When an O atom (bonded to 1 In and 2 Ga; 3.63 Å from the defect) at an O vacancy holding two H (charge +2; as one H on metal and a hydroxyl; the missing O was bonded to 1 In and 2 Ga; nearest metals Ga at 1.9 Å, In at 2.2 Å, Ga at 2.5 Å, Ga at 2.8 Å and Ga at 3.6 Å) in non-crystalline In-Ga oxide of metal composition In:Ga = 1:2 is calculated with LAK on r2SCAN geometries (remark: such values missed their lab check; a learned potential made the glass), the ¹⁷O quadrupole coupling constant (C_Q) is 5.43 MHz.

We ran transition-state theory with Eckart tunneling on ωB97M-V//ωB97X-D3(BJ) on the gas-phase protolysis Mo(CH3O)2Cl3 + CH3OH → Mo(CH3O)3Cl2 + HCl (remark: this method missed its lab check on rates; overstated, as the saddle lies below the reactants) and found that its log10 of the per-collision reaction probability at 100 °C in the high-pressure limit is -3.9, its log10 of the per-collision reaction probability at 200 °C in the high-pressure limit is -4.3, its log10 of the per-collision reaction probability at 300 °C in the high-pressure limit is -4.5 and its log10 of the per-collision reaction probability at 400 °C in the high-pressure limit is -4.7.

When the band of the Zn-C stretch of CH2 bonded to C and Zn (mixed with the Ga-O stretch of O bonded to Ga, In and Zn; one mode per cell) at the reacting site after the step O-H* + ZnEt2 → O-ZnEt* + C2H6 on amorphous InGaZnO₄ with a surface OH density of 6.9 nm⁻² (computational cell 1.2 nm² in area) is calculated with DFT (PBEsol) (remark: not checked against measurements; one small patch, and a learned potential made the glass; the product may have lower forms), the IR intensity per cell with the field normal to the surface is 4.2 km/mol.

We ran DFT (PBEsol) on Si self-diffusion along the Σ19 (331)[1-10] symmetric tilt grain boundary in diamond-cubic Si (with charge 0) (remark: not checked against measurements) and found that its SIA formation energy of Si is 2.11 eV.

We ran ωB97M-V/SMD//B3LYP-D4 on Zr–O bond cleavage in Zr(OH)₃-OZr(OH)₃ (a cluster model of ZrO₂) by H₂PO₄⁻ in aqueous solution (3 additional explicit waters, etchant concentration 1 mol/L, via initial coordination of the entering group to the metal) (remark: this method missed its lab check; includes the metal's uptake of water; the metal may hold too few waters; forms with a further bridge, which can be much lower, were left out) and found that its ΔEel(separated reactants → product complex) is -174.3 kJ/mol.

When W on Hf's site next to interstitial H in HfZrO4 (Pc) (net spin 1 μB at charge -2 and 0 μB at charge -3, in a metastable form at charge -3) is calculated with HISS, the mass-weighted structural difference ΔQ = (Σ mi ΔR_i²)^½ between charge states -2 and -3 is 2.48 amu^½ Å and the max. atomic displacement, -2/-3 is 0.17 Å.

We ran r2SCAN meta-GGA on germanium at the Σ5 (310)[001] symmetric tilt grain boundary in fcc rhodium (most favorable interstitial site, 1 solute per 0.91 nm² of boundary) (remark: this method missed its lab check) and found that its segregation energy relative to a substitutional site in bulk Rh (negative = favorable segregation) is -0.19 eV.

We ran optB88-vdW//rev-vdW-DF2 on the reaction Ti(N(CH3)2)2Cl2* → Ti(N(CH3)2)Cl2* + N(CH3)2* on Al-terminated Al3Ti(110) precovered with 7.1 CH3 per nm² (slab area 1.4 × 10⁻¹⁴ cm² per cell) (remark: the same calculation in rev-vdW-DF2 missed its lab check on clean surfaces' barriers; an adsorbed state may be short-lived; the layer has a lower arrangement that the search missed; the layer rearranges into a higher form than its reference, and a lower one may exist; the search may have missed a lower arrangement of the layer; the layer is metastable; only an estimate, as no saddle converged) and found that its forward activation barrier from the adsorbed reactant is 3.17 eV.

We ran DD-PBE0 on HSE06 geometries on vanadium incorporated on the Si sublattice complexed with the C self-interstitial in 4H-silicon carbide (4H polytype, charge 0, spin 1/2, on the quasi-cubic site of Si, about Cs symmetry, nucleus: Si with 4 C at 1.86 to 1.90 Å, 3.11 Å from the atom with the most spin, mean of 2 alike) (remark: the isotropic part lacks core polarization) and found that its isotropic hyperfine constant a(²⁹Si) is -26.0 MHz and its axial spin-dipolar term b of the ²⁹Si A-tensor (A∥ = a_iso + 2b) is -1.49 MHz.

When Ge incorporated on the Y sublattice complexed with Ge incorporated on the Y sublattice (Ge_Y–Ge_Y) in cubic yttrium(III) oxide (Ia3̄) (ground-state structure at each charge state q) is calculated with r2SCAN meta-GGA (remark: not checked against measurements), the P_min (q = 0), lowest principal value of the elastic dipole tensor Pij (P > 0 for expansion) is -8.8 eV, the intermediate eigenvalue of the elastic dipole tensor in charge state 0 (positive for lattice expansion) is -4.8 eV and the largest eigenvalue of the defect force-dipole tensor at charge 0 (positive when the defect expands the lattice) is -2.9 eV.

We ran r2SCAN molecular dynamics on a recoiling Sb atom in GaSb (F-43m) (bonded to 4 Ga, 144-atom cell at 0 K, kicked along [0.75 0.4 1], 54° from pointing at a bonded neighbour, on a line that passes 1.4 Å from the Sb atom 4.1 Å ahead, one trajectory after a recoil of 13.1 eV) and found that its ΔE_pot at 76.83 fs (relative to the pristine crystal) is 8.35 eV, its ΔE_pot at 114.31 fs (relative to the pristine crystal) is 8.72 eV, its ΔE_pot at 172.57 fs (relative to the pristine crystal) is 10.10 eV, its ΔE_pot at 255.07 fs (relative to the pristine crystal) is 11.20 eV, its ΔE_pot at 386.69 fs (relative to the pristine crystal) is 10.26 eV and its ΔE_pot at 574.19 fs (relative to the pristine crystal) is 9.01 eV.

When the band of the Mo-O stretch of O bonded to Mo (one mode per cell) at the reacting site before the step O-H* + O-MoO2Cl* → (O)2MoO2* + HCl (earlier: MoO2Cl2 binds at O-H and loses Cl as HCl) on hydroxylated m-HfO₂(001) surface at a bridging OH coverage of 7.6 nm⁻² (computational cell 1.1 nm² in area) is calculated with rev-vdW-DF2, the mean bond distance of the stretching bonds is 1.702 Å.

When an O atom (bonded to O and Si of the surface) of adsorbed atomic O on α-quartz SiO₂(101̄0) bearing 7.6 vicinal Si-OH per nm² (θ = 0.76 nm⁻²) is calculated with r2SCAN ΔSCF on r2SCAN+rVV10 geometries (remark: not checked against measurements; at best metastable, as a reacted form is lower; a bond of the surface opens; less sure, as electrons probably drifted into a level that the hole pulls down), the O 1s BE shift from O with 2 bonded H neighbors in H₂O vapor is -0.71 eV and the final-state effect on the O 1s core-electron binding energy shift from O bonded to 2 H in gaseous H₂O is -2.95 eV.

When the band of the N-H stretch of weakly hydrogen-bonded NH bonded to two Si (one mode per cell) at the reacting site after the step N-H* + N-HfCl3* → (N)2HfCl2* + HCl (earlier: HfCl4 binds at N-H and loses Cl as HCl) on β-Si₃N₄(0001) with 6.0 NH₂/nm² and 6.0 NH/nm² (computational cell 1.5 nm² in area) is calculated with r2SCAN+rVV10 (remark: such values missed their lab check in r2SCAN+rVV10; the product may have lower forms), the harmonic wavenumber is 3437 cm⁻¹ and the harmonic frequency with H replaced by D is 2511 cm⁻¹.

When the surface dissociation step AlH₃Cl* + * → AlH₂Cl* + H* on Al/Ru-terminated RuAl(110) is calculated with harmonic transition-state theory on RPBE//rev-vdW-DF2, the log10 of the reverse rate coefficient in s⁻¹ per surface site at 300 °C, for unit coverages of the reacting species is 3.1.

We ran ωB97M-V//ωB97X-D3(BJ) on the gas-phase dissociative electron attachment e⁻ + MgCp(NEt2) → MgCp + NEt2⁻ (remark: not checked against measurements) and found that its 0 K thermochemical threshold energy is 2.44 eV.